Computed values

We ran r2SCAN meta-GGA on trigonal MoW2O9 (space group P-3m1) (remark: doubtful: the cell and its end members may not have kept one structure) and found that its mixing enthalpy with respect to Pm-3m WO3 and Pm-3m MoO3 is 1.417 meV atom⁻¹.